DFT results

Task: estimate the r2SCAN+rVV10 result for the reaction SiHCl(g) → SiHCl* (addition to dangling bonds; one Si atom bonds to the bare site) at a bare C atom at a step's edge on H-precovered 4H-SiC(0001) surface with bilayer steps, bare only where the reaction needs open sites (H bonded to a neighbouring C, A = 2.62 nm² per cell) (remark: not checked against measurements).
Answer: energy of the product relative to the separated reactants -2.53 eV

Q: What does HSE06 on r2SCAN+rVV10 geometries give for Er-doped monoclinic ZrO₂ (P21/c) with Er on 6.25% of cation sites and charge-compensating vacancies on 1.56% of O sites (zero pressure, one Zr₃₀Er₂O₆₃ SQS) (remark: not checked against measurements; 4f levels left out)?
A: The calculated band gap Eg (counting any defect levels) is 5.09 eV.

Task: estimate the optB88-vdW//rev-vdW-DF2 result for the reaction 2 Ir(CH2CHCH2)(CO)3(g) + 9 AlH(CH3)2(g) → Ir2Al9(s) + 12 C2H2(g) + 6 CO(g) + 49/2 H2(g) (remark: this method missed its lab check, putting depositions too far uphill).
Answer: electronic energy of reaction 29.57 eV, reaction free energy ΔG(T = 200 °C, pi = 1 bar for each gas) 8.31 eV, reaction free energy ΔG(T = 300 °C, pi = 1 bar for each gas) 4.74 eV and reaction free energy ΔG(T = 400 °C, pi = 1 bar for each gas) 1.14 eV

Q: What does HSE06 + Boltzmann transport with a constant mean free path give for Ta₄GaSe₈ [F4̄3m, no. 216] (r2SCAN-optimized geometry) (remark: not checked against measurements)?
A: The three-axis average of the transverse orbital MR at a field-mean free path product of 100 T nm is 0.88 %, the three-axis average of the transverse orbital MR at a field-mean free path product of 1000 T nm is 29 %, the three-axis-averaged longitudinal orbital magnetoresistance at Bλ = 100 T·nm is 0.17 % and the three-axis-averaged longitudinal orbital magnetoresistance at Bλ = 1000 T·nm is 3.0 %.

Task: estimate the r2SCAN+rVV10 result for Ga/F co-substituted tetragonal ZrO₂ of space group P42/nmc, with Ga on 12.5% of cation sites and F on 6.25% of anion sites (zero pressure, one Zr₂₈Ga₄O₆₀F₄ SQS) (remark: the tetragonal cell is distorted, and is tetragonal only on average).
Answer: effective coordination number (ECN) of Ga 4.3, mean Ga bond length 1.904 Å, effective coordination number (ECN) of Zr 6.4, mean Zr bond length 2.136 Å, effective coordination number (ECN) of O 3.1 and mean O bond length 2.101 Å

Task: estimate the PBEsol result for Fe interstitial migration in IGZO [P2/m, no. 10] (with its cations ordered, path: the lowest for long-range travel along one line, charge +2) (remark: a rival form or path lies close; the supercell may bias an open shell's anisotropy; not checked against measurements).
Answer: lowest principal value of the migration dipole tensor, P_saddle − ⟨P_ground⟩ with the ground state averaged over its orientations (positive when it dilates the lattice) -4.8 eV, ΔP2 (ΔP1 ≤ ΔP2 ≤ ΔP3), principal values of the saddle-point elastic dipole minus the orientation-averaged ground-state dipole, positive = expansive -3.9 eV and largest eigenvalue of ΔPij = Pij(saddle) − ⟨Pij(ground state)⟩ averaged over orientations (positive for lattice expansion) 0.3 eV

Q: What does LDA give for monoclinic (P21/c) ZrO₂ where Nb occupies 6.25% of the cation sites and N occupies 3.12% of the anion sites (zero pressure, one Zr₃₀Nb₂O₆₂N₂ SQS)?
A: The mean static dielectric constant at fixed strain is 20.4, the minimum principal value of the static relative permittivity tensor at fixed strain is 16.3, the middle eigenvalue of the static dielectric tensor at fixed strain is 21.7 and the maximum principal static dielectric constant, strain-clamped is 23.1.

Q: What does r2SCAN+rVV10//rev-vdW-DF2 give for Al(iPr-amd)(CH3) adsorbed on Al-terminated θ-CuAl2(001) (iPr-amd: N,N'-diisopropylacetamidinate) (remark: the same calculation in rev-vdW-DF2 missed its lab check)?
A: The formation energy (reference phases: Al(s), CH₄(g), NH₃(g), H₂(g)) is 5.89 eV.

Q: What does ωB97M-V//r2SCAN+rVV10 give for the reaction N-H* + hexyne → N-(hexyne·H)* (hexyne = 3-hexyne) on amorphous Si₃N₄ with surface densities of 4.3 NH₂ and 4.3 NH per nm² (lateral cell area: 1.16 nm²) (remark: not checked against measurements; its edge-sharing tetrahedra may be unusually reactive; one patch of a glass that a learned potential made; the slab has a lower form)?
A: The energy change of reaction from isolated reactants to adsorbed products is -1.47 eV.

Task: estimate the RPBE + defect scattering theory result for F at an interstitial site (Fᵢ) in niobium [Im3̄m, no. 229].
Answer: residual resistivity per atomic percent in the dilute limit 5.19 μΩ cm per at.%

Q: What does r2SCAN give for Be on In's site next to interstitial H in zinc-blende InP [F-43m] (charge 0, C3v symmetry, atom: the defect's Be, with 1 H and 3 P as neighbours) (remark: further local modes may be missing)?
A: The ωE (stiffest axis, all other atoms clamped) is 507 cm-1, the ν̃_E (intermediate-stiffness axis, all other atoms fixed) is 506 cm-1 and the lowest principal Einstein frequency of the atom with the rest of the lattice held fixed is 301 cm-1.

Q: What does transition-state theory on HSE06-D3(BJ)//r2SCAN+rVV10 give for the etch step (*O)SiF3 + NH3(g) → *OH + SiF3(NH2)(g) (NH3 breaking the last Si-O back bond; once the site has reacted with 1 HF) on hydroxylated (0001) surface of α-quartz SiO₂ with 9.7 geminal Si-OH groups per nm² (periodic slab with a lateral area of 1.44 nm²) (remark: r2SCAN+rVV10 missed its lab check on barriers; a higher saddle may lie on the way; the products lie above the transition state)?
A: The log10 reaction rate (s⁻¹ per free site, from gas, 1 Torr, 250 °C) is -4.2, the log10 reaction rate (s⁻¹ per free site, from gas, 1 Torr, 600 °C) is -1.6, the log10(k/s⁻¹) for barrier crossing from the adsorbed state at 25 °C is -10.3, the log10(k/s⁻¹) for barrier crossing from the adsorbed state at 250 °C is -0.7 and the log10(k/s⁻¹) for barrier crossing from the adsorbed state at 600 °C is 4.4.

Q: What does HSE06 give for Si on Al's site next to a vacancy of O in α-Al2O3 [R-3c] (charge -2, spin 1/2, about C1 symmetry, nucleus: O with 4 Al at 1.87 to 1.94 Å, 3.36 Å from the atom with the most spin) (remark: the sign means little, as η is near 1)?
A: The ¹⁷O nuclear quadrupole coupling e²Qq/h is 2.28 MHz and the asymmetry parameter of the electric-field-gradient (EFG) tensor is 0.90.

Task: estimate the r2SCAN+rVV10 result for a substrate-free Hf₀.₅Zr₀.₅O₂ film 4 cation layers thick, cut parallel to the (001) plane of the tetragonal P42/nmc crystal (indexed with a = 3.6 Å, b = 3.6 Å, c = 5.2 Å, alternating Hf/Zr layers, coverage of 2 H₂O per 26 Å² surface cell on each side) (remark: the same calculation in HSE06 missed its lab check; it may have no barrier to the lower form; sensitive to the arrangement of H; only metastable; the k-mesh can miss a band edge).
Answer: ionization energy (IE) from the bulk VBM to the higher of the two faces' vacuum levels 6.03 eV and ionisation energy from the bulk band edge (face with the lower vacuum level) 5.46 eV

Task: estimate the LDA result for perovskite (SrTiO₃)_4 containing 1 substitutional Hf at Ti positions ((001)-oriented film clamped to a SrMoO₃ substrate lattice, P1 phase, pseudocubic axes with a ≤ b, monodomain at 0 K and fixed strain) (remark: the same calculation in r2SCAN+rVV10 missed its lab check; for one orientation of the dopants; seems to include a switch that may be irreversible; the cell is polar, so this may be a frozen ferroelectric's response; omits the quantum motion that keeps real SrTiO3 non-polar).
Answer: relative permittivity normal to the film between −1 and +1 MV/cm 189, out-of-plane polarization change ΔP⊥ under a field of 1 MV/cm applied in the stiffer sense 4.68 μC/cm² and energy-storage density W at 1 MV/cm normal to the film in the stiffer sense 2.24 J/cm³

Q: What does LAK on r2SCAN geometries give for an O atom (bonded to 1 Ga and 3 Zn at 1.83 to 2.48 Å) in amorphous phase of In-Ga-Zn-O with 1:3:6 cation stoichiometry (pristine, quenched model 1) (remark: such values missed their lab check; a learned potential made the glass)?
A: The C_Q (e²qQ/h) of ¹⁷O is 3.49 MHz.

Q: What does r2SCAN give for Al on Ti's site in Ti5Si3 [P63/mcm] (the lowest of the inequivalent sites, rich limits set by the pure elements or spontaneous vacancies, ignoring other compounds) (remark: not checked against measurements)?
A: The Al impurity formation energy in the Ti-rich limit, referenced to bulk Al is 1.23 eV and the Al impurity formation energy in the Si-rich limit, referenced to bulk Al is -0.07 eV.

Q: What does r2SCAN give for the asymmetric 70.5° tilt grain boundary about [110], (0 0 1)/(-2 2 1) in bcc Mo?
A: The circumradius of the largest empty Delaunay sphere through the nuclei is 2.11 Å.

Task: estimate the r2SCAN+rVV10 result for the etch step HF(g) → F (on 1 Zr) + H (on 1 O) (HF splitting its H-F bond, starting over Zr and O) on m-ZrO₂(1̄11), clean surface (lateral cell area of 1.33 nm²) (remark: not checked against measurements).
Answer: E_ads before reaction (negative = bound) -0.44 eV and E(product) − E(separated reactants) -2.10 eV

Task: estimate the ωB97X-D3(BJ) result for gaseous AgH⁻ (doublet, anion of: silver monohydride).
Answer: ZPVE 0.088 eV and harm. freq. 1418 cm-1

Task: estimate the PBEsol ΔSCF on HSE06 geometries result for an N atom (bonded to 3 Si at 1.75 to 1.79 Å; 1.8 Å from the defect's centre; 1.3 Å into the amorphous Si3N4 from the interface) at a Si dangling bond (backed by three N) (charge 0; spin moment 1 μB; 2.4 Å into the amorphous Si3N4 from the interface) in a stack of SiO2 on Si3N4 (model 2) (remark: atoms' shifts narrowly missed their lab check; one small model of the interface).
Answer: initial-state part of ΔEB(N 1s) w.r.t. the mean EB of interior sites in amorphous Si₃N₄ with the defect absent 0.44 eV and final-state term in ΔEB(N 1s), taking the interior mean of the defect-free amorphous Si₃N₄ as zero -0.14 eV

Task: estimate the ωB97M-V//PBE0-D3(BJ) result for the gas-phase reaction SiH3(NH2) → SiH2(NH2) + H.
Answer: bond-breaking enthalpy at 298 K 381.2 kJ mol⁻¹, Gibbs free energy change of the reaction at 298 K and 1 bar 347 kJ mol⁻¹, Gibbs free energy change of the reaction at 500 K and 1 bar 323 kJ mol⁻¹ and Gibbs free energy change of the reaction at 700 K and 1 bar 298 kJ mol⁻¹

Task: estimate the rev-vdW-DF2//r2SCAN+rVV10 result for the reaction O-H* + Ru(tmm)(CO)3 → O-Ru(CO)3(tmm·H)* (Ru(tmm)(CO)3 = tricarbonyl(trimethylenemethane)ruthenium) at a full inhibitor layer of 3-hexyne (bound by hexyne + H* → C6H11*; 2.5 per nm²) on amorphous HfO2 with 6.7 OH per nm² (1.19 nm² cell) (remark: not checked against measurements; one patch of a glass that a learned potential made).
Answer: transition-state energy referenced to the reactants at infinite separation 2.27 eV, barrier height measured from the adsorbed state 2.83 eV, shift of the transition-state energy by the inhibitor, inhibited less uninhibited surface, each at its best site 1.74 eV and energy change of reaction from isolated reactants to adsorbed products 1.12 eV

Task: estimate the r2SCAN-D4/SMD//B3LYP-D4 result for H₃O⁺-assisted cleavage of the Si–O bond by HF in water for the Si(OH)₂F-OSiH₃ cluster model of SiO₂ (1 M pre-complexed etchant, +3 explicit H2O, associative route) (remark: this method missed its lab check).
Answer: Δ‡G at 25 °C (greatest increase from the reactants or any preceding local minimum) 53.2 kJ mol⁻¹ and per-bond log10 TST rate (rate in s⁻¹) for 1 M preassociated etchant at T = 25 °C 3.5